Computed values

| crystal | space group | system | method | remark | surface energy [J/m²] |
|---|---|---|---|---|---|
| rhombohedral palladium germanide (Pd3Ge4) | R-3m | (11-20) surface, film thickness 3.9 Å | MACE-MPA-0 (machine-learned potential) | - | 0.69 |
| hexagonal neptunium iodide (NpI3) | P63/m | (0001) surface, film thickness 9.1 Å | r2SCAN | not the ground state | 0.04 |
| tetragonal intermetallic WRhPt(1 1 0) surface | I4mm | film thickness 5.8 Å | PBEsol | - | 2.99 |
| tetragonal intermetallic TaCu5(1 0 1) surface | P4/mmm | film thickness 7.8 Å | r²SCAN+SOC | doubtful: it includes the strain energy of another functional's geometry | 2.03 |
| BaScP | P4/nmm | (101) surface, 7.8 Å film | r2SCAN | - | 0.89 |
| zircon-type HfSiO4(1 1 0) surface | - | film thickness 7.0 Å | r2SCAN | - | 1.53 |
| In3Al2Sb5 | I-4m2 | (100) surface, 4.5 Å film | r²SCAN+D3(BJ) | - | 0.53 |
| tetragonal intermetallic HfNbIn(1 1 0) surface | I4mm | film thickness 22.6 Å | PET-OMAD-S (machine-learned potential) | - | 1.74 |
| Mn3Pd7 | C2/m | (100) surface, 20.3 Å film | LDA | not the ground state; doubtful: it includes the strain energy of another functional's geometry | 2.22 |
| tetragonal Ni3GeSe4(1 0 0) surface | I-42m | film thickness 8.1 Å | PBEsol | - | 0.64 |
| trigonal intermetallic La2Pd6Zn(0001) surface | P-3m1 | film thickness 11.7 Å | PBEsol | - | 1.12 |
| triclinic ordered PbSnS1.5Te0.5(1 0 0) surface | P-1 | film thickness 20.7 Å | r2SCAN | doubtful: the cells may differ in a second way, such as a distortion that only some of them made, so their differences needn't come from the stated change | 0.29 |
| IrO2 | P42/mnm | (101) surface, 5.2 Å film | LDA | doubtful: it includes the strain energy of another functional's geometry | 2.14 |
| trigonal rubidium lithium chromium bromide (Rb2LiCrBr6) | P-3m1 | (10-10) surface, film thickness 6.3 Å | r2SCAN | - | 0.11 |
| orthorhombic zirconium iridium silicide (ZrIr2Si) | Cmcm | (0 0 1) surface, film thickness 3.4 Å | PBEsol | - | 3.38 |
| hexagonal intermetallic Ca2HfIr3(10-10) surface | P63/mmc | film thickness 14.7 Å | vdW-DF-C09 | doubtful: it includes the strain energy of another functional's geometry | 1.88 |
| tetragonal intermetallic CoSn4(1 0 0) surface | P4/nbm | film thickness 9.3 Å | PBEsol | - | 1.00 |
| monoclinic Sn3TeSe3(1 0 0) surface | P21/m | film thickness 8.8 Å | optB86b-vdW | doubtful: it includes the strain energy of another functional's geometry | 0.26 |
| tetragonal RbCl2F(1 1 0) surface | P4/mmm | film thickness 8.4 Å | PBEsol | - | 0.09 |
| hexagonal intermetallic MgLaPd(10-10) surface | P-62m | film thickness 6.6 Å | PET-MAD-S 1.6 (machine-learned potential) | - | 1.10 |
| orthorhombic intermetallic Nb2WMo4(1 0 0) surface | Fmm2 | film thickness 7.9 Å | r2SCAN | - | 3.35 |
| monoclinic intermetallic Pd2Au2Ag3(1 0 0) surface | C2/m | film thickness 8.8 Å | MS-B86bl | doubtful: it includes the strain energy of another functional's geometry | 1.33 |
| tetragonal intermetallic Ru2CoNiAl4(1 0 0) surface | I4/mmm | film thickness 4.2 Å | SevenNet-l3i5 (machine-learned potential) | - | 1.96 |
| orthorhombic ordered W0.5Mo0.5Ge0.5Si1.5(0 1 0) surface | Cmcm | film thickness 4.0 Å | PBEsol | - | 2.28 |
| IrCuZnGa | I-4m2 | (100) surface, 3.8 Å film | r2SCAN | - | 1.40 |
| tetragonal intermetallic Ba2Cd(1 1 0) surface | I4/mmm | film thickness 17.8 Å | PBEsol | - | 0.42 |
| trigonal HgZn2S2Se(11-20) surface | P3m1 | film thickness 9.9 Å | HSE06 | - | 0.29 |
| triclinic ordered In0.5Al0.5As0.25Sb0.75(0 1 0) surface | P1 | film thickness 6.6 Å | HSE12s | doubtful: it includes the strain energy of another functional's geometry | 0.57 |
| TaCo8 | I4/mmm | (101) surface, 9.6 Å film | HSEsol | doubtful: it includes the strain energy of another functional's geometry | 2.40 |
| Pd3Au4Cu | C2/m | (010) surface, 6.0 Å film | PBEsol | - | 1.57 |
| tetragonal intermetallic Mn4CoAl5(1 1 0) surface | P4/mmm | film thickness 7.8 Å | r²SCAN+rVV10 | doubtful: it includes the strain energy of another functional's geometry | 2.04 |
| Pd3AsSe | C2/m | (001) surface, 12.8 Å film | OFR2 | doubtful: it includes the strain energy of another functional's geometry | 0.55 |